First-principles data

We ran r2SCAN on HSE06 geometries on the vacancy–B complex (V_N–B_Al) in wurtzite aluminium nitride (charge +2, spin 1/2, about Cs symmetry, nucleus: N with 4 Al at 1.84 to 1.91 Å, 1.84 Å from the atom with the most spin, mean of 2 alike) (remark: in a test radical the isotropic part was over 25% off the all-electron value) and found that its ¹⁴N isotropic hyperfine coupling constant is 7.44 MHz and its axial part b of the ¹⁴N hyperfine interaction (A∥ = a_iso + 2b) is 1.74 MHz.
When Be on B's site next to a vacancy of N in BN [F-43m] (charge -1, spin 1/2, about Cs symmetry, nucleus: N with 4 B at 1.54 to 1.57 Å, 4.08 Å from the atom with the most spin, mean of 2 alike) is calculated with HSE06, the ¹⁴N isotropic hyperfine coupling constant is 9.98 MHz, the axial part b of the ¹⁴N hyperfine interaction (A∥ = a_iso + 2b) is 1.11 MHz, the C_Q(¹⁴N) is 0.23 MHz, the η_EFG is 0.52, the local spin population from Voronoi analysis is 0.021 electrons and the l = 0 projected spin population in the atom's PAW sphere is 0.003 electrons.